Task: estimate the r²SCAN result for the (010) face of Mo4W2Ta (Cm) (t_film = 6.3 Å).
Answer: γ_surf 3.75 J/m²

Task: estimate the r²SCAN+rVV10 result for Ge substituting for Sb in In2Al2As3Sb (P3m1) (1 in 4).
Answer: substitution energy 0.89 eV

Task: estimate the r²SCAN result for ZnCo3 (P4/mmm).
Answer: unit-cell edge length a 2.542 angstrom, c lattice constant 7.082 angstrom, density 8.789 g/cm³, mean nearest-neighbour distance 2.480 angstrom and shortest interatomic distance 2.459 angstrom

Q: What does optB88-vdW give for a (110) thin film of CuAgScY (~10 Å thick, outermost Y replaced by Lu)?
A: The density of states N(E) averaged over approximately EF ± 0.2 eV is 0.935 states/eV per atom.